Computed values

## Sb2Se3, substitutional Ge on the Sb site (Ge_Sb) (6-fold site) in a sheet, 12.5% Ge
r2SCAN meta-GGA results
remark: doubtful
electron affinity: 5.02 eV

## 2H-NbS2, atomically thin sheet, 4 layers
vdW-DF-C09 results
work function: 6.19 eV